When an unsupported w-GaN(11-20) film (P6_3mc, 10 cation layers) (NH3 adsorbed on both faces, 1 per 29 Å² on each) is calculated with r²SCAN+rVV10 (remark: not checked against measurements), the mean cation–N bond length for 3-coordinate N at the surface is 1.88 Å, the average Bader charge of 3-fold coordinated surface N is -1.56 e, the ⟨dM–NH⟩ for surface μ_3-NH is 1.95 Å, the average q_Bader of surface NH bound to 3 cations is -1.05 e, the mean metal–ligand bond length of surface NH2 species attached to 1 metal centre is 1.89 Å and the average Bader charge of surface NH2 bonded to 1 cation is -0.57 e.